First-principles data

Task: estimate the rVV10 result for alpha-Bi2SeO5 (shear strain of +1.8% between the [001] and [100] directions).
Answer: mean electron effective mass 0.63 electron masses

Task: estimate the r2SCAN meta-GGA result for FeBi2O6 (Pnnm) (external pressure of 5 GPa).
Answer: longest distance from Bi to its first shell of neighbours 2.274 Å and change in volume -5.140 %

Q: What does r2SCAN meta-GGA give for ZrScTi2Ni8Zn4 (I4/mmm)?
A: The density of states within about 0.4 eV of the Fermi level is 0.720 states/eV per atom.

Task: estimate the B3LYP result for Cs2InBiBr6 (Fm-3m) (+1% (001) biaxial strain).
Answer: calculated band gap 1.93 eV

Task: estimate the PBEsol+SOC result for UCoGa5 (P4/mmm) (ε_[001] = +1%, uniaxial).
Answer: density of states within about 0.2 eV of the Fermi level 0.854 states/eV per atom, energy relative to the unstrained cell 0.963 meV/atom and uniaxial stress, positive in tension 1.728 GPa

Q: What does r2SCAN+SOC give for SrYMg4Pt2 (Amm2) (ε_[100] = +1%, uniaxial)?
A: The density of states within about 0.2 eV of the Fermi level is 0.530 states/eV per atom.

Q: What does DFT (PBEsol) give for Ti5In (Cmmm) (+1.5% uniaxial strain along [010])?
A: The density of states within about 0.2 eV of the Fermi level is 1.338 states/eV per atom, the energy relative to the unstrained cell is 0.388 meV/atom and the uniaxial stress, positive in tension is 0.813 GPa.

Q: What does r2SCAN meta-GGA give for CaCoIn (Pnma) (remark: doubtful: a missing or small moment may come from starting with too little spin, or none)?
A: The bulk modulus is 67 GPa.

Q: What does HSE06 hybrid DFT give for V2WSi6 (C222) (+1% uniaxial strain along [001])?
A: The density of states within about 0.2 eV of the Fermi level is 0.270 states/eV per atom, the energy relative to the unstrained cell is 1.949 meV/atom and the uniaxial stress, positive in tension is 4.558 GPa.

Task: estimate the PET-OMAD-S (machine-learned potential) result for tetragonal barium tungstate (ε_[001] = -3.6%, uniaxial).
Answer: volume 16.3 Å³ per atom

Task: estimate the WC result for AuCu7 (Fm-3m).
Answer: density of states within about 0.2 eV of the Fermi level 0.295 states/eV per atom, shear modulus (Hill average) 54.75 GPa, Young's modulus (Hill average) 148.2 GPa, elastic constant C11 201.3 GPa, elastic constant C12 152.0 GPa and elastic constant C44 92.63 GPa

Task: estimate the r2SCAN+rVV10 result for Pd6CoAl2 (Fmmm) (remark: doubtful: it includes the strain energy of another functional's geometry).
Answer: formation energy -0.53 eV per atom

Q: What does DFT (PBEsol) give for PbCd3SeTe3 (Pmm2) (-0.5% biaxial strain in the (001) plane)?
A: The energy relative to the unstrained cell is 0.206 meV/atom and the mean in-plane stress, positive in tension is -0.148 GPa.

Task: estimate the r2SCAN meta-GGA result for Zr4P3O (Cmmm) (+3.6% shear strain between [001] and [010]).
Answer: density of states within about 0.2 eV of the Fermi level 0.520 states/eV per atom, energy relative to the unstrained cell 3.606 meV/atom and shear stress 1.919 GPa

Task: estimate the HSE06 hybrid DFT result for RuAgF6 (R-3) (under uniaxial strain of +2.4% in the [0001] direction, other dimensions fixed).
Answer: largest spin moment on one atom 2.272 μB, energy relative to the unstrained cell -0.284 meV/atom and uniaxial stress, positive in tension 0.360 GPa

Task: estimate the HSE06 hybrid DFT result for RbLiMoO4 (rubidium lithium molybdate) (P31c) (remark: doubtful).
Answer: mean electron effective mass 3.98 electron masses

Q: What does r2SCAN meta-GGA give for Na2InGaTe4 (Amm2)?
A: The volume is 36.1 Å³ per atom.

Task: estimate the r2SCAN+rVV10 result for Hf3Zr3FeSb2 (P-62m).
Answer: density of states within about 0.2 eV of the Fermi level 0.932 states/eV per atom

Q: What does PET-OMat-S (machine-learned potential) give for RbAg2PS4 (I-42m)?
A: The formation energy is -0.48 eV per atom.

Q: What does DFT (PBEsol) give for CdGeN2 (R-3m)?
A: The lowest optical phonon at the zone centre (negative if imaginary) is 75.49 cm⁻¹.

Q: What does r2SCAN meta-GGA give for MgAg2SnS4 (I-42m)?
A: The formation energy is -0.66 eV per atom.

Q: What does DFT-LDA give for TaTiAl10 (R-3)?
A: The density of states within about 0.4 eV of the Fermi level is 0.458 states/eV per atom.

Task: estimate the DFT (PBEsol) result for Sr2PdH4 (I4/mmm).
Answer: hole mass (harmonic mean over directions) 1.011 m_e, shear modulus (Hill average) 22.53 GPa, Young's modulus (Hill average) 57.38 GPa, elastic constant C11 86.12 GPa and elastic constant C12 17.64 GPa

Task: estimate the DFT (PBEsol) result for CuCo2Al3 (I4/mmm) (+2.25% shear strain between [100] and [001]).
Answer: calculated band gap 0.00 eV